Crystal & Symmetry & Case & Method & Result \\
\hline
cesium potassium fluoride Cs4KF5 & C2/m & - & GGA-PBEsol & electron effective mass 0.41 electron masses \\
lead aluminum hafnium oxide PbAl2HfO6 & P4/mmm & - & r2SCAN+rVV10 & lowest optical phonon at the zone centre (negative if imaginary) -216.0 cm⁻¹ \\
gold indium iodide AuInI4 & R-3m & - & optB88-vdW & density of states within about 0.4 eV of the Fermi level 0.884 states/eV per atom \\
cadmium indium aluminum oxide CdInAlO4 & R3m & +1.6% biaxial strain in the (11-20) plane, other dimensions held & GGA-PBEsol & electron effective mass 0.20 electron masses \\